Calculated properties

At the r²SCAN+rVV10 level, an unsupported (101) nanosheet comprising 6 cationic layers of t-HfO2 (P42/nmc) (indexed on a 3.6 × 3.6 × 5.2 Å cell, bare, doped with 1 La for Hf and 1 F for O per 45 Å² cell, dopants in the second cation layer) (remark: not checked against measurements; the doped film is only metastable) shows a mean effective coordination number of La of 8.0, a mean bond length of La of 2.444 Å, a mean Bader charge of La of 2.16 e, a mean number of cations bound to F of 3, a mean bond length of F of 2.280 Å and a mean Bader charge of F of -0.81 e.